Computed values

crystal; space group; case; functional; remark; energy of substitution [eV]
monoclinic HfTi5N4O6; Cm; vanadium on the titanium site (site 2 of 5), 1-in-15 replacement; DFT (r2SCAN); -; 2.16
monoclinic LaYSiO5; Pc; antimony on the silicon site (site 1 of 2), 1-in-4 replacement; optB86b-vdW; doubtful: it includes the strain energy of another functional's geometry; 6.55